Within DFT-LDA, palladium germanide (Pd₂₅Ge₉) [#147] (remark: doubtful: it includes the strain energy of another functional's geometry) is found to have an E_f of -0.44 eV per atom.
Within GGA-PBEsol, AlGaLi₂Se₃Te [#1] is found to have an E_f of -0.87 eV per atom.
CaY2Te3 [P-3m1] was studied in HSE (remark: doubtful: it includes the strain energy of another functional's geometry), where its E_f equals -1.63 eV per atom.
Within GGA-PBEsol, CsMgI3 [P63/mmc] is found to have an E_f of -1.47 eV per atom.
Within HSE, GeIn₄S₃ [#59] (remark: doubtful: it includes the strain energy of another functional's geometry) is found to have an E_f of -0.34 eV per atom.
the La-Pt-Pd compound La₄PtPd₃ [#25] was studied in AM05 (remark: doubtful: it includes the strain energy of another functional's geometry), where its E_f equals -0.82 eV per atom.
Within HSE, Mg6NiO8 [Fm-3m] is found to have an E_f of -2.43 eV per atom.
Within mBEEF, scheelite-type BaWO4 [I41/a] is found to have an E_f of -2.93 eV per atom. As measured, BaWO4 (I41/a) has a formation enthalpy of -2.91 eV/atom (298 K).